Simulation summary

ZrTiSi4 (010) in Amm2, slab thickness = 5.4 Å
functional: PBE
DOS near E_F (about ±0.2 eV): 0.817 states/eV per atom

Zr2Ti2VN5 in Immm, (010) surface, 8.8 Å film
functional: PBE
remark: not the ground state
DOS near E_F (about ±0.2 eV): 0.526 states/eV per atom
spin polarisation of the electronic states near the Fermi level: 6.90 %
highest spin moment of any atom: 1.224 μB

RuCoNiSi6 in Imm2
functional: LDA
remark: doubtful: it includes the strain energy of another functional's geometry
E_form: -0.5 eV per atom

V2RuCoSi2 (100) in Pmn2_1, slab thickness = 7.4 Å
functional: r2SCAN
remark: doubtful: it includes the strain energy of another functional's geometry
surface energy σ: 2.7 J/m²

TaNb2WO8 in P-1
functional: r2SCAN
E_form: -2.6 eV per atom

YSc2InN4 in I-4m2, (100) surface, 9.3 Å film
functional: PBEsol
calculated VBM–CBM gap: 1.0 eV

Fe2PdNiSb12 in P-1, neutral Ni-on-Fe antisite (site 1 of 2), 32-atom cell
functional: PBE
total spin moment per cell: 0.074 μB
highest spin moment of any atom: 0.026 μB

2H-tin disulfide, atomically thin sheet, 2L
functional: GLLB-SC
remark: doubtful: differences from other cells or methods may come from unequal k-meshes, smearings or other settings
m_h* (harmonic average over directions): 0.485 m_0

HfTi4N5 (001) in I4/m, slab thickness = 6.5 Å
functional: PBEsol
remark: doubtful: it includes the strain energy of another functional's geometry
surface energy σ: 1.6 J/m²

InN in F-43m, (110) surface, 3.5 Å film
functional: r2SCAN
electron affinity: 4.2 eV
observed: InN (P63mc): electron affinity = 5.8 eV (approximate value)

Ni3Sn in Pmmn, (100) surface, 8.6 Å film
functional: PBE
remark: doubtful
DOS near E_F (about ±0.2 eV): 1.020 states/eV per atom

BaSrTi2O6 in P4mm, P substituting for O (site 2 of 4), 1 in 24
functional: PBEsol+U
total spin moment per cell: 1 μB
highest spin moment of any atom: 0.621 μB

TiTaSi4 (110) in C2/m, slab thickness = 3.4 Å
functional: PET-OMAD-S (machine-learned potential)
surface energy σ: 2.2 J/m²

Au6SnGe in Pmm2, antimony incorporated on the tin sublattice (Sb_Sn), 1 of 4 replaced
functional: PBE+D3
remark: doubtful: it includes the strain energy of another functional's geometry
substitutional energy: 0.4 eV

SrAuSi3 (100) in I4mm, slab thickness = 8.8 Å
functional: r2SCAN
work function φ: 3.7 eV

Sc2AlIn3N6 in Cm
functional: PBEsol
modulus of rigidity (Hill average): 53.10 GPa
VRH Young's modulus: 142.3 GPa
ω_max(Γ) of the simulation cell: 633.3 cm-1
mixing enthalpy with respect to R3m ScInN2 and R3m AlInN2: 1.569 meV/atom
Poisson's ratio from the Hill-averaged bulk and shear moduli: 0.341
speed of sound (longitudinal, polycrystalline): 6.405 km/s